Simulation summary

C-type GaP3O9 was studied in r²SCAN, static, by perturbation theory, where its largest static nonlinear optical coefficient d for parallel polarisations equals 0.21 pm/V and its powder-averaged static SHG coefficient equals 0.144 pm/V.

Y2ZrN2 (space group #71) was studied in r2SCAN, where its shear modulus μ equals 68 GPa and its Young's modulus equals 173 GPa.

Ca4CrN4 (space group #62) was studied in r2SCAN, where its volume per atom equals 16.5 A^3/atom.

Within r²SCAN+rVV10, In5Te (space group #2) (spin-paired calculation) is found to have a volume per atom of 27.6 A^3/atom.

Cu2ZrSeS2 (space group #12) was studied in r2SCAN, where its incompressibility equals 51 GPa.

scheelite-type BaWO4 was studied in Boltzmann equation in r²SCAN+U, where its coherence fraction κ_C/κ_L at room temperature (r2SCAN+U, BTE) equals 8.00 %, its r2SCAN+U Boltzmann-transport phonon thermal conductivity anisotropy factor (highest/lowest direction) at room temperature equals 1.18, its r2SCAN+U BTE phonon thermal conductivity κ_ph in the direction of poorest heat conduction at room temperature equals 2.26 W m-1 K-1, its mean relative phonon linewidth at room temperature (BTE, r2SCAN+U) equals 2.40 % and its average lattice thermal conductivity at room temperature (r2SCAN+U) equals 2.50 W m-1 K-1. In the lab, it shows a thermal conductivity of 3 W/(m K) (tetragonal).

CuScSe2 (space group #12) was studied in an optimally tuned hybrid with spin-orbit coupling, where its calculated energy gap equals 1.71 eV.

Pd4Au5 (space group #139) was studied in Ziman's formula (on r²SCAN's electron-phonon coupling, with PBEsol's spin-orbit correction), where its r2SCAN phonon-limited temperature coefficient of resistivity α at room temperature with any correction for spin-orbit coupling equals 0.349 % per K.